When SnV₂HfS₈ in No. 10 (on the lattice of TiV2SnS8) is calculated with HISS, the net magnetization is 0.17 μ_B/atom. We ran HISS on Mo₂Co₂Nb₃ in No. 166 and found that its net magnetization is 0.48 μ_B/atom. We ran mBEEF on CoNiSi in No. 129 and found that its net magnetization is 0.25 μ_B/atom. We ran r2SCAN on HgZn₂Co₃Zr₃ in No. 38 (-4.5% biaxial strain in the (001) plane) and found that its net magnetization is 0.22 μ_B/atom. When BiAgCuF₈ in No. 8 is calculated with PBEsol, the net magnetization is 0.09 μ_B/atom. We ran PBE on CoSr₂Ge₆ in No. 12 and found that its net magnetization is 0.00 μ_B/atom. When BaRhSeO6 in P312 (on the lattice of BaRhTeO6) is calculated with r2SCAN, the net magnetization is 0.11 μ_B/atom. We ran PBEsol on V₂NdBaO₅ in No. 123 (on the lattice of BaNdMn2O5) and found that its net magnetization is 0.45 μ_B/atom. When Cr₂O₃ in No. 71 (spins parallel) is calculated with PBEsol, the net magnetization is 1.19 μ_B/atom. When Fe4CoPd3B4 in Amm2 is calculated with PBEsol, the net magnetization is 0.80 μ_B/atom. We ran HSE06 on Cd5MnPt6 in Immm and found that its net magnetization is 0.40 μ_B/atom. When MnAl in P4/mmm (-1.5% uniaxial strain along [110]) is calculated with OFR2, the net magnetization is 1.20 μ_B/atom. When Ga₂Co₃Ge in No. 65 (spins ferromagnetic) is calculated with BEEF-vdW, the net magnetization is 0.25 μ_B/atom. When CoNiPd2 in P-6m2 is calculated with r2SCAN, the net magnetization is 0.86 μ_B/atom. We ran r2SCAN+rVV10 on melilite-type MnSr₂Ge₂OS₆ (spins alternating (100) planes) and found that its net magnetization is 0.00 μ_B/atom. We ran PBEsol on VY₃O₆ in No. 146 and found that its net magnetization is 0.20 μ_B/atom. We ran BLYP on NbZr₂CrN₄ in No. 12 and found that its net magnetization is 0.26 μ_B/atom. We ran HSE06 on Cu₄AgDy in No. 216 (+1% biaxial strain in the (111) plane) (remark: doubtful: the cells may be in different spin or electronic states, so their differences needn't come from the stated change) and found that its net magnetization is 0.92 μ_B/atom. As measured, unstrained Cu4AgDy (AuBe5 type, F-43m) has a saturation moment per atom of 1.47 μB (polycrystal, 4.2 K, extrapolated to infinite field, Faraday magnetization). When CrCoGe in P63/mmc is calculated with mBEEF, the net magnetization is 1.13 μ_B/atom. When VZr₃S₃Se₅ in No. 156 is calculated with GAM, the net magnetization is 0.10 μ_B/atom. When Fe₃Pb₄O₈Cl in No. 123 (at 6 GPa) is calculated with WC, the net magnetization is 0.76 μ_B/atom. When Co₄IrZr in No. 216 (+1.5% uniaxial strain along [001]) is calculated with r2SCAN, the net magnetization is 1.20 μ_B/atom. We ran PBEsol on Mn₄TiSc in No. 216 (spins tetrahedral) and found that its net magnetization is 0.00 μ_B/atom. We ran BEEF-vdW on GaPd₈Co₂ in No. 12 and found that its net magnetization is 0.50 μ_B/atom. When Zn₂PtMn in No. 139 (at 3 GPa) is calculated with vdW-DF, the net magnetization is 0.93 μ_B/atom. We ran PBEsol on MnZnGa4O8 in F-43m and found that its net magnetization is 0.36 μ_B/atom. When Bi3RuFe2O9 in C2/m is calculated with BEEF-vdW, the net magnetization is 0.62 μ_B/atom. We ran SCAN+rVV10 on L12 Pt₃Fe (-0.8% biaxial strain in the (001) plane) (remark: not the ground state) and found that its net magnetization is 1.12 μ_B/atom. In the lab, unstrained Pt3Fe (disordered, Fm-3m) shows a saturation moment per atom of 1 μB (disordered by plastic deformation, 24.9 at.% Fe). When AlCo₂Mn in No. 225 is calculated with PBEsol+SOC, the net magnetization is 1.00 μ_B/atom. Measurements on it find a saturation moment per atom of 1 μB. We ran r2SCAN on thortveitite-type Cr₂P₂O₇ and found that its net magnetization is 0.73 μ_B/atom. We ran HSE12s on Ni₆PdRh₂Fe₃ in No. 25 (remark: doubtful: the cell isn't fully relaxed) and found that its net magnetization is 1.53 μ_B/atom. We ran PBEsol on Ru₂FeCrTa₂ in No. 12 (+1.5% uniaxial strain along [100]) and found that its net magnetization is 0.18 μ_B/atom.